First-principles data

AlCdSbSe (R3m) | r2SCAN with spin-orbit coupling | Rashba character of the spin texture around the conduction band minimum in r²SCAN: 100 % | single-axis share of the spin texture at the conduction band minimum in r²SCAN: 50 % | r²SCAN-calculated overall uniaxial share of spin polarisation at the conduction band edge: 50 % | valley splitting at the valence band maximum (r2SCAN): 0.000 meV
1T-zirconium diselenide (P3̄m1) | r2SCAN with spin-orbit coupling | Rashba character of the spin texture around the conduction band minimum in r²SCAN: 0.00 % | valley splitting at the valence band maximum (r2SCAN): 0.000 meV
ordered Hg₀.₂Cd₀.₈S (R3m) | r2SCAN with spin-orbit coupling | Rashba character of the spin texture around the conduction band minimum in r²SCAN: 100 % | single-axis share of the spin texture at the conduction band minimum in r²SCAN: 50 % | r²SCAN-calculated overall uniaxial share of spin polarisation at the conduction band edge: 50 % | valley splitting at the valence band maximum (r2SCAN): 0.000 meV
Mg2CdTe3 (Cc) | r2SCAN with spin-orbit coupling | Rashba character of the spin texture around the conduction band minimum in r²SCAN: 0.00 % | valley splitting at the valence band maximum (r2SCAN): 0.000 meV